First-principles data

r2SCAN ΔSCF on r2SCAN+rVV10 geometries predicts that a surface Pd atom (bonded to 9 Pd, and to O of the adsorbate; 0.1 Å above the adsorbate-free surface's top heavy atom) beside intact adsorbed acetic acid on adsorbate-free Pd(111) (θ = 0.95 nm⁻²) has an EB(Pd 3d5/2) (EF = 0, calibrated to one experimental line) of 335.08 eV, a Pd 3d5/2 core-level shift with respect to the substrate line of 0.00 eV, a Pd 3d5/2 XPS shift due to initial-state effects, measured from the substrate's own peak of 0.02 eV and a final-state component of the Pd 3d5/2 CLS (referenced to the substrate line) of -0.02 eV.